Calculated properties

compound, symmetry, functional, mixing energy relative to RuSi and RuGe in the P213 structure [meV per atom]
ordered RuSi0.5Ge0.5, "P21, monoclinic", DFT (PBEsol), 13.37